DFT results

| Formula | System | Method | Remark | Result |
|---|---|---|---|---|
| non-crystalline HfO$_{2}$ with 6.7 surface OH groups per square nanometer | reaction O-H* + Ru(acac)3 → O-Ru(acac)2* + Hacac (Ru(acac)3 = tris(acetylacetonato)ruthenium), lateral cell area 2.39 nm², under 10 Pa of gas | transition-state theory on HSE06-D3(BJ)//r²SCAN+rVV10 | r2SCAN+rVV10 missed its lab check on sticking probabilities; one patch of a glass that a learned potential made | Arrhenius activation energy referenced to the adsorbed state at 250 °C 1.51 eV; log10 k$_{fwd}$ (k$_{fwd}$ in s⁻¹, adsorbed reactant) at 250 °C -1.7; log10 of the reverse rate constant in s⁻¹ at 250 °C 7.3; base-10 logarithm of the reactive sticking coefficient, 250 °C -5.8 |
| TiN(111) with F adsorbed at full coverage in the would-be N positions of the next layer | reaction F* + Hf(NEtMe)4 → NEtMe* + HfF(NEtMe)3 (Hf(NEtMe)4 = tetrakis(ethylmethylamido)hafnium), lateral cell area 0.93 nm², under 10 Pa of gas | transition-state theory on rev-vdW-DF2//r²SCAN+rVV10 | not checked against measurements | Arrhenius activation energy for desorption of the gaseous product at 250 °C 0.54 eV; lg(k$_{des}$/s⁻¹) for gaseous product desorption, T = 250 °C 13.0 |